Computed values

Crystal  Case  Functional  In(central)–O(leaving) Wiberg index  IAO atomic charge at the In centre [e]  IAO partial charge of the leaving oxygen atom [e]  In–F Wiberg index for the newly created bond
INT1 for aqueous HF₂⁻/NH₄⁺-mediated In–O cleavage in In(OH)₂(H₂O)–OIn(OH)₂(H₂O) (In₂O₃ cluster model)  3 further explicit waters, etchant at 1 mol/L, its parts already together, a path on which the metal first binds the new group; at this point: with the bond whole and a new group other than water on the metal  ωB97M-V/SMD//B3LYP-D4  0.41  1.58  -0.91  0.36